Formula & System & Method & Remark & Cobalt 2p3/2 electron binding energy below the Fermi level after calibration against a single experimental peak [eV] \\
\hline
pristine Co(0001) & surface Co atom (bonded to 9 Co, and to Mo of the adsorbate; 0.2 Å below the adsorbate-free surface's top heavy atom) beside the adsorbed product of the step MoCl4* → MoCl3* + Cl* (earlier: MoCl5 dissociates at its bond to Cl), coverage 1.19 per nm² & PBEsol ΔSCF on r²SCAN+rVV10 geometries & its lab check passed, but had no case like this; its calibration, in a metal, may not carry over; the product may have lower forms; about the mean of a spin-split line & 778.64 \\